Computed values

At the PBEsol on r2SCAN geometries level, the recoil ejection of SiCl from the surface of Si(111):H (1 H per top Si) after H → Cl exchange at 2.6 sites/nm² (SiCl group with 3 Si–Si bonds to the solid and its Si at 2.08 Å below the outermost atom, launched as a whole along the outward normal, 1.15 nm² surface cell, T = 0 K) (remark: the same calculation in r2SCAN missed its lab check on differences between elements' cohesive energies) shows an unrelaxed removal energy of neutral SiCl (all atoms fixed) of 6.12 eV.